Computed values

- palladium dioxide (PdO2) in P63mc: r²SCAN+rVV10 specific heat c_v at 298 K 0.377 kJ/(kg K)
- Ba2YInS5 in Cmc21: r²SCAN+rVV10 specific heat c_v at 298 K 0.328 kJ/(kg K)
- SrCaO2 in P4/mmm: r2SCAN meta-GGA specific heat c_v at 298 K 0.548 kJ/(kg K)
- indium vanadate-III: r2SCAN meta-GGA specific heat c_v at 298 K 0.477 kJ/(kg K)